WO(OH) adsorbed on Si-terminated tetragonal WSi2(112); rev-vdW-DF2 (remark: some starts fell apart, so it may be short-lived); net atoms-in-molecules (AIM) charge of the adsorbate: -0.69 e; adsorption-induced work function shift Δφ for a surface area of 1.24 nm² per adsorbate: -0.09 eV; harmonic ν_max of the adsorbate: 3724 cm⁻¹
2×1-reconstructed Si(100) with both atoms of each dimer terminated by one H apiece, inhibitor layer of ethanol (bound by EtOH → C2H5O* + H*, opening a bond of the surface), cell footprint 1.18 nm²; HSE06-D3(BJ)//r2SCAN+rVV10 (remark: r2SCAN+rVV10 missed its lab check on layers' densities and losses; this layer may not form); coverage-dependent reaction energy per added molecule (0 to 0.8 molecules per nm²): -0.86 eV; coverage-dependent reaction energy per added molecule (0.8 to 1.7 molecules per nm²): -1.02 eV; coverage-dependent reaction energy per added molecule (1.7 to 2.5 molecules per nm²): -0.49 eV; coverage-dependent reaction energy per added molecule (2.5 to 3.4 molecules per nm²): -0.54 eV
elementary step Mo(CO)3* → Mo(CO)2* + CO* over the Si termination of hexagonal MoSi2(10-11); harmonic transition-state theory on rev-vdW-DF2 (remark: this method missed its lab check on barriers; no saddle, and the path may rise further); log10 of the forward rate coefficient in s⁻¹ at 200 °C: 7.8; log10 of the forward rate coefficient in s⁻¹ at 300 °C: 8.8; log10 of the forward rate coefficient in s⁻¹ at 400 °C: 9.4
SiO2 on (001) silicon (model 2), Si atom (bonded to 1 F at 1.61 Å and 3 Si at 2.31 to 2.42 Å; bonded to the added F; 1.5 Å into the Si from the interface) at an O vacancy with added 2 F (charge 0; 0.4 Å into the amorphous SiO2 from the interface) in a stack; PBEsol ΔSCF on HSE06 geometries (remark: atoms' shifts narrowly missed their lab check; one small model of the interface; the frozen core made Si's shifts 12% too large in test molecules); Si 2p binding energy minus its mean over interior atoms of the silicon without the defect: 1.00 eV; initial-state part of ΔE_B(Si 2p) w.r.t. the mean E_B of interior sites in the Si with the defect absent: 0.66 eV; ΔBE(Si 2p), final-state term, w.r.t. mean line inside defect-free Si: 0.34 eV
the gas-phase dissociative electron attachment e⁻ + GeH2(PMe3) → GeH2⁻ + PMe3; PBE0-D3(BJ)//ωB97X-D3(BJ) (remark: not checked against measurements); thermodynamic energy threshold E_thr at 0 K: 0.47 eV
La4Si4I3 in C2/m, crystal structure from r²SCAN, cell edges b, c, a in order of increasing length; LAK + Boltzmann transport with a constant relaxation time (remark: the same calculation in r2SCAN missed its lab check on Hall coefficients for a constant mean free path; without dispersion, so weakly bound layers or chains may lie too far apart; may not be converged; so anisotropic that a polycrystal's value can lie far from the mean; numerically unsure, as it hardly conducts in one direction); orientationally averaged weak-field ordinary Hall coefficient at 295 K: -1.25 ×10⁻¹⁰ m³/C
*CCHCH2CHCCH2CH2CHO + *O → *CCHCH2CHCCH2CH2CO + *OH on Ir(111); harmonic transition-state theory on r2SCAN+rVV10//rev-vdW-DF2 (remark: the same calculation in rev-vdW-DF2 missed its lab check on barriers); log10 of the forward rate constant in site⁻¹ s⁻¹ at 200 °C and unit coverages: 6.3; log10 of the forward rate constant in site⁻¹ s⁻¹ at 300 °C and unit coverages: 7.5; log10 of the forward rate constant in site⁻¹ s⁻¹ at 400 °C and unit coverages: 8.4; log10 of the reverse rate constant in s⁻¹ at 300 °C, per site at unit coverages: 1.4
gaseous ScCl2(OtBu); PBE0-D3(BJ); Sc-Cl internuclear separation (center-ligand): 2.306 Å; Sc-O internuclear separation (center-ligand): 1.813 Å; intrinsic atomic orbital charge on the central Sc: 1.35 e; QTAIM charge on the central Sc: 2.04 e
adsorbed NH2 on Rh(111); RPBE//rev-vdW-DF2 (remark: the same calculation in rev-vdW-DF2 missed its lab check); energy of formation from NH3(g) and H2(g): 0.08 eV
bare monoclinic HfO2(-111) substrate, ordered monolayer of the carboxylic acid C3H6O2 (R-COOH → RCOO* + H*, R = ethyl, H* on a surface anion), 4.58 molecules per square nanometre, with 2 in the computational cell; optB88-vdW on rev-vdW-DF2 geometries (remark: this kind of calculation missed its lab check; such changes were mostly too negative); ΔWF upon coating (vacuum-level offset, band bending not included): -1.53 eV
bare (0001) surface of α-Al2O3, F atom (bonded to Mo; F-Mo 1.85 Å) of intact adsorbed MoF6, adsorbed at a surface density of 0.73 × 10¹⁴ per cm²; r2SCAN on r2SCAN+rVV10 geometries (remark: partly dissociated, with a bond stretched by over 18%; at best metastable, as a reacted form is lower; a bond of the surface opens); initial-state Bader charge of F (no core hole): -0.54 e
amorphous mixed oxide of indium, gallium and zinc in the atomic proportions 2:1:2, In atom (bonded to 6 O; 3.44 Å from the defect) at an O vacancy (charge 0; the missing O was bonded to 1 In and 2 Ga; nearest metals Ga at 1.6 Å, Ga at 1.6 Å, In at 2.7 Å, Ga at 3.2 Å and Zn at 3.3 Å); DFT-r2SCAN (remark: such values missed their lab check, which had only other elements; a learned potential made the glass); ¹¹⁵In nuclear quadrupole coupling constant (C_Q): -191 MHz; asymmetry parameter of the nuclear quadrupole interaction: 0.61
α-cristobalite SiO2(101) with 4.9 single silanols per nm², etch step (*CH2)(*O)2SiF + H(g) → (*O)2SiF• + *CH3 (H• breaking the Si-C back bond, from the C side; CH2 in place of one of the site's O neighbours), 1.63 nm² cell; rev-vdW-DF2//r2SCAN+rVV10 (remark: not checked against measurements; the product probably lies well above its usual form); energy of reaction, separated reactants to product: -0.03 eV
amorphous mixed oxide of indium, gallium and zinc in the atomic proportions 1:1:2, In atom (neighbours O at 2.08, 2.09, 2.23 and 2.37 Å; H at 1.73 Å; nearest metal Zn at 2.87 Å; 1.73 Å from the defect) at an O vacancy holding two H (charge 0; as two H on metals; the missing O was bonded to 1 In and 3 Zn; nearest metals Zn at 1.8 Å, In at 2.1 Å, Zn at 2.1 Å, Zn at 2.6 Å and Zn at 3.5 Å); HSE06 ΔSCF on r2SCAN geometries (remark: not checked against measurements; a learned potential made the glass); In 3d BE shift vs. mean In BE of the defect-free film: 0.14 eV
conversion of Ir(acac)(CO)2 to Ir(C2H5)(acac)I(CO)2 by vapor-phase oxidative addition of CH3CH2I, acac: acetylacetonate; PW6B95-D3(BJ)//ωB97X-D3(BJ) (remark: the same calculation in ωB97M-V missed its lab check on activation energies; backside and radical paths weren't searched); activation enthalpy ΔH‡ at 298 K for the singlet pathway from isolated reactants: 164.9 kJ mol⁻¹
layered hexagonal (held flat) AlN with Sc on 16.7% of the cation sites, with the dopants confined to every second basal plane, stress-free, Al40Sc8N48 cell; r2SCAN+rVV10; mean net Bader charge of Al: 2.52 e; mean net Bader charge of Sc: 1.88 e; mean net Bader charge of N: -2.41 e
fluorinated wurtzite ZnO(10-10), with 11.9 F per nm², ligand transfer F* + Al(C2H5)3 → C2H5* + AlF(C2H5)2, which hands C2H5 to a top Zn atom (originally bonded to 4 F and 1 O), 1.34 nm² cell; r2SCAN+rVV10 (remark: the surface is metastable, as it has a lower form); C-Zn separation at the saddle point (bond formed in the reaction): 1.96 Å; Al-F separation at the saddle point (bond formed in the reaction): 1.74 Å; aluminum-carbon distance in the transition-state geometry, for the bond that breaks: 2.76 Å; F-Zn interatomic distance at the saddle point, shorter of two bonds the reaction breaks: 1.96 Å; F-Zn distance at the transition state, a bond that the reaction breaks, longer of two: 2.84 Å; lower bound on ν‡, the imaginary frequency at the saddle point: 50 cm⁻¹
thermal atomic layer deposition of Ru on Ru(10-15) from RuO4 and HCOOH, with RuO4 dosed first, doses: 10 Pa for 2 s then 100 Pa for 10 s, with 5 s purges; a mean-field microkinetic model on r2SCAN+rVV10//rev-vdW-DF2 (worse than guessing on published processes) (remark: this model missed its lab check; every site acts as a step edge in the model; no growth of Ru, with solid RuO2 favoured; that may be false, as this functional puts deposition too far uphill); net growth per cycle of ruthenium at a deposition temperature of 200 °C: 0.00 atoms/nm²; net growth per cycle of ruthenium at a deposition temperature of 300 °C: 0.00 atoms/nm²; net growth per cycle of ruthenium at a deposition temperature of 400 °C: 0.12 atoms/nm²
MgO in Fm-3m, P on the Mg site, net charge +3 per defect, number density 1 x 10^20/cm^3, scattering by free charge carriers excluded; HSE06 (partly with r2SCAN force constants) + T-matrix and Boltzmann transport (remark: the same calculation in r2SCAN missed its lab check on dopants that give free carriers); lattice thermal conductivity κ_L at 300 K in the mass-only approximation for defect scattering: 54.0 W m-1 K-1
Au single atom + V_Te(top) + V_Te(bottom), same column, in free-standing 1H-MoTe2 monolayer, adsorption site, 61-atom periodic sheet; r2SCAN+rVV10; E_HOMO vs. vacuum level on the side with the atom: -4.58 eV; ε_LUMO relative to E_vac on the atom's side: -3.93 eV
polar o-phase (Pca21) ZrO2(001) capacitor with LaO-terminated LaNiO3(001) top and bottom electrodes shorted together, 8 cation planes thick, cubic perovskite LaNiO3 strained to fit the film, abrupt single-domain model, polarization counted from cubic fluorite; LDA on r2SCAN+rVV10 geometries (remark: not checked against measurements; the electrode is strained by up to 5.7%; an electrode reconstructed); internal electric field along the film normal (positive along the polarization): -1.7 MV/cm
I⁻ production by DEA to gas-phase GeOI2 with GeOI as the neutral fragment; r2SCAN-D4//ωB97X-D3(BJ) (remark: not checked against measurements); thermodynamic energy threshold E_thr at 0 K: -0.97 eV
S at the Cu(111)/Ta2N(0001) coincidence interface (trigonal Ta2N, Ta-terminated), 0.72 nm² of interface per solute atom, surface cell ratio 13:9, relative rotation 13.9°, residual Ta2N strain -1.2% / -1.2%; DFT-PBEsol (remark: the same calculation in r2SCAN missed its lab check; an idealized interface, with no sites tried inside the Ta2N; the conductor would break within itself first); Rice-Wang ΔW_sep per solute, solute retained on the cleaved Cu surface (< 0 embrittling): -1.15 eV
amorphous InGaZnO4, O atom (bonded to 2 In and 1 Zn; 3.87 Å from the defect) at an O vacancy (charge 0; the missing O was bonded to 2 Ga and 1 Zn; nearest metals Ga at 1.6 Å, Zn at 1.6 Å, Ga at 1.7 Å, Zn at 3.1 Å and In at 3.3 Å); HSE06 on r2SCAN geometries (remark: such values missed their lab check; a learned potential made the glass); ¹⁷O NMR quadrupolar coupling parameter C_Q: 4.05 MHz
the gas-phase dissociative ionization e⁻ + PbOCl → PbCl⁺ + O + 2 e⁻; ωB97M-V//ωB97X-D3(BJ) (remark: not checked against measurements); thermodynamic energy threshold E_thr at 0 K: 10.06 eV
CH2OH* → CH2* + OH* on Ni-terminated δ-Ni2Si(100) (b < a < c); RPBE//rev-vdW-DF2; activation barrier relative to the adsorbed reactant: 0.60 eV
layer of O adatoms on the Al-terminated (110) face of gamma-phase TiAl, 1.37 nm² of surface per periodic cell; optB88-vdW//rev-vdW-DF2 (remark: not checked against measurements; the surface itself rearranges; may be far too high, as forms that rebuild the surface were set aside); average formation energy per adsorbed species at 19.0 per square nanometre, relative to O2 in the gas phase: -4.81 eV
amorphous mixed oxide of indium, gallium and zinc in the atomic proportions 1:3:6, Ga atom (bonded to 4 O; 1.82 Å from the defect) at an O vacancy (charge +2; the missing O was bonded to 2 Ga and 1 Zn; nearest metals Ga at 1.8 Å, Zn at 2.0 Å, Ga at 2.7 Å, Zn at 3.0 Å and Zn at 3.5 Å); HSE06 on r2SCAN geometries (remark: such values missed their lab check; a learned potential made the glass; includes a lasting rearrangement of the glass); ⁷¹Ga quadrupole coupling constant (C_Q): -23.2 MHz
HfO2/SiO2 dielectric stack on the (001) surface of Si0.75Ge0.25 constrained in plane to the Si lattice constant, Si atom (bonded to 1 Si at 2.33 Å and 3 Ge at 2.37 to 2.38 Å; 5.9 Å into the Si0.75Ge0.25 from the Si0.75Ge0.25/SiO2 interface at the channel's lower face) in a stack; HSE06 ΔSCF (remark: atoms' shifts narrowly missed their lab check; one small model of the interface; the alloy is an ordered stand-in; the frozen core made Si's shifts 12% too large in test molecules); Si 2p XPS peak shift toward higher binding energy from the average position inside the Si0.75Ge0.25: -0.08 eV
(31-40)-oriented 180° domain wall in GaN with the wurtzite structure, IDB* wall with one kink per 3.5 unit cells, moving by kink propagation, +5% biaxial strain in the basal plane; r2SCAN+rVV10 (remark: not checked against measurements); wall energy: 278.2 mJ/m²; DW migration barrier (whole wall, one step): 108.6 mJ/m²; zero-barrier field for rigid domain-wall motion at 0 K: 21 MV/cm; polarization change across the domain wall: 234.5 μC/cm2
gas-phase reaction Ru(PhEt)(tBu-dad) → Ru(tBu-dad) + PhEt, PhEt: ethylbenzene, tBu-dad: 1,4-di-tert-butyl-1,4-diazabutadiene; ωB97M(2)//PBE0-D3(BJ) (remark: not checked against measurements; far from the other functionals; a ground state's spin is unsure); ΔH_diss(298 K) of the bond: 360.8 kJ mol⁻¹
interstitial H in a stack of orthorhombic Hf0.5Zr0.5O2 between TiN(111) electrodes, embedded 2.6 Å in the electrode at interface 1, 6.3×10¹³ cm⁻²; DFT-PBEsol (remark: one site in one model; the oxide holds a little charge at the Fermi level; only its sign was checked against measurements); ΔΦ_B,n (> 0 when the effective work function increases): -0.01 eV